Simulation summary

r²SCAN run on LiGaAl (Cmcm, no. 63) finished: width of the spectral range with hyperbolic behavior = 0.00 eV, CIELAB chroma C*ab = 9, CIELAB lightness = 84, a* value = -3, CIE 1976 colour parameter b* = -9, plasma energy (minimum over polarisation directions) = 7.10 eV
r²SCAN run on SrGaAl (Pnma, no. 62) finished: width of the spectral range with hyperbolic behavior = 0.00 eV, CIELAB chroma C*ab = 5, CIELAB lightness = 81, a* value = -4, CIE 1976 colour parameter b* = -1, plasma energy (minimum over polarisation directions) = 1.74 eV
r2SCAN+rVV10 run on In4Sn (P-3m1, no. 164) finished: width of the spectral range with hyperbolic behavior = 0.00 eV, CIELAB chroma C*ab = 0.00, CIELAB lightness = 96, a* value = 0.00, CIE 1976 colour parameter b* = 0.00, plasma energy (minimum over polarisation directions) = 8.93 eV
r²SCAN run on NaAuSn (Pnma) finished: width of the spectral range with hyperbolic behavior = 0.00 eV, CIELAB chroma C*ab = 4, CIELAB lightness = 82, a* value = -2, CIE 1976 colour parameter b* = 3, plasma energy (minimum over polarisation directions) = 3.23 eV
r²SCAN run on Ca2Au2Pb (P4/mbm, no. 127) finished: width of the spectral range with hyperbolic behavior = 0.00 eV, CIELAB chroma C*ab = 6, CIELAB lightness = 82, a* value = 5, CIE 1976 colour parameter b* = 4, plasma energy (minimum over polarisation directions) = 4.69 eV
r²SCAN run on CaZnAl (Pnma, no. 62) finished: width of the spectral range with hyperbolic behavior = 0.00 eV, CIELAB chroma C*ab = 4, CIELAB lightness = 84, a* value = -2, CIE 1976 colour parameter b* = 4, plasma energy (minimum over polarisation directions) = 3.21 eV
r2SCAN+rVV10 run on BaMg4Si2 (P42/mnm, no. 136) finished: width of the spectral range with hyperbolic behavior = 0.00 eV, CIELAB chroma C*ab = 3, CIELAB lightness = 79, a* value = -2, CIE 1976 colour parameter b* = 2, plasma energy (minimum over polarisation directions) = 2.77 eV
r²SCAN run on NaPdSb (F-43m, no. 216) finished: width of the spectral range with hyperbolic behavior = 0.00 eV, CIELAB chroma C*ab = 46, CIELAB lightness = 87, a* value = -2, CIE 1976 colour parameter b* = 46, plasma energy (minimum over polarisation directions) = 6.30 eV
r²SCAN run on Sr3CaTl2N2 (Amm2, no. 38) finished: width of the spectral range with hyperbolic behavior = 1.52 eV, CIELAB chroma C*ab = 5, CIELAB lightness = 69, a* value = 5, CIE 1976 colour parameter b* = 0.00, plasma energy (minimum over polarisation directions) = 0.68 eV
r2SCAN+rVV10 run on In3NbS2 (P-6m2) finished: width of the spectral range with hyperbolic behavior = 0.22 eV, CIELAB chroma C*ab = 5, CIELAB lightness = 84, a* value = 3, CIE 1976 colour parameter b* = 4, plasma energy (minimum over polarisation directions) = 1.01 eV
r2SCAN+rVV10 run on Hf2SnN3 (R-3m) finished: width of the spectral range with hyperbolic behavior = 1.17 eV, CIELAB chroma C*ab = 4, CIELAB lightness = 59, a* value = -3, CIE 1976 colour parameter b* = 2, plasma energy (minimum over polarisation directions) = 0.92 eV
r2SCAN+rVV10 run on Ba2Zn (I4/mmm, no. 139) finished: width of the spectral range with hyperbolic behavior = 0.00 eV, CIELAB chroma C*ab = 10, CIELAB lightness = 78, a* value = 0.00, CIE 1976 colour parameter b* = 10, plasma energy (minimum over polarisation directions) = 3.10 eV
r²SCAN run on L21 ScNi2Ga finished: width of the spectral range with hyperbolic behavior = 0.00 eV, CIELAB chroma C*ab = 11, CIELAB lightness = 76, a* value = -5, CIE 1976 colour parameter b* = 10, plasma energy (minimum over polarisation directions) = 5.38 eV
r²SCAN run on MgIn2Sn2 (C2/m) finished: width of the spectral range with hyperbolic behavior = 0.00 eV, CIELAB chroma C*ab = 1, CIELAB lightness = 94, a* value = 0.00, CIE 1976 colour parameter b* = -1, plasma energy (minimum over polarisation directions) = 7.52 eV
r²SCAN run on AcSn4 (Cmmm, no. 65) finished: width of the spectral range with hyperbolic behavior = 0.00 eV, CIELAB chroma C*ab = 2, CIELAB lightness = 89, a* value = 0.00, CIE 1976 colour parameter b* = 1, plasma energy (minimum over polarisation directions) = 4.01 eV
r²SCAN run on Hf3ZrP4 (P3m1, no. 156) finished: width of the spectral range with hyperbolic behavior = 0.00 eV, CIELAB chroma C*ab = 11, CIELAB lightness = 77, a* value = -3, CIE 1976 colour parameter b* = 10, plasma energy (minimum over polarisation directions) = 2.48 eV
r²SCAN run on Sc2Sn7 (Immm, no. 71) finished: width of the spectral range with hyperbolic behavior = 0.00 eV, CIELAB chroma C*ab = 5, CIELAB lightness = 87, a* value = 0.00, CIE 1976 colour parameter b* = 5, plasma energy (minimum over polarisation directions) = 2.67 eV
r²SCAN run on Sr6PdPt (R-3) finished: width of the spectral range with hyperbolic behavior = 0.00 eV, CIELAB chroma C*ab = 15, CIELAB lightness = 82, a* value = 0.00, CIE 1976 colour parameter b* = 15, plasma energy (minimum over polarisation directions) = 2.07 eV
r²SCAN run on BaYNi4P4 (P4/mmm) finished: width of the spectral range with hyperbolic behavior = 0.00 eV, CIELAB chroma C*ab = 8, CIELAB lightness = 71, a* value = -6, CIE 1976 colour parameter b* = 6, plasma energy (minimum over polarisation directions) = 2.67 eV
r²SCAN run on Li7Sn3 (P21/m) finished: width of the spectral range with hyperbolic behavior = 0.00 eV, CIELAB chroma C*ab = 2, CIELAB lightness = 72, a* value = 1, CIE 1976 colour parameter b* = -2, plasma energy (minimum over polarisation directions) = 2.63 eV
r²SCAN run on Ca3Al4Si4 (Immm) finished: width of the spectral range with hyperbolic behavior = 0.00 eV, CIELAB chroma C*ab = 6, CIELAB lightness = 83, a* value = -3, CIE 1976 colour parameter b* = 6, plasma energy (minimum over polarisation directions) = 3.35 eV
r²SCAN run on MoNiSi (Cmcm, no. 63) finished: width of the spectral range with hyperbolic behavior = 0.00 eV, CIELAB chroma C*ab = 4, CIELAB lightness = 80, a* value = 2, CIE 1976 colour parameter b* = 4, plasma energy (minimum over polarisation directions) = 2.83 eV
r2SCAN+rVV10 run on BaHg2 (Imma, no. 74) finished: width of the spectral range with hyperbolic behavior = 0.00 eV, CIELAB chroma C*ab = 8, CIELAB lightness = 79, a* value = 0.00, CIE 1976 colour parameter b* = 8, plasma energy (minimum over polarisation directions) = 3.06 eV
r2SCAN+rVV10 run on YPtSi (Pnma, no. 62) finished: width of the spectral range with hyperbolic behavior = 0.00 eV, CIELAB chroma C*ab = 4, CIELAB lightness = 72, a* value = 1, CIE 1976 colour parameter b* = 4, plasma energy (minimum over polarisation directions) = 3.49 eV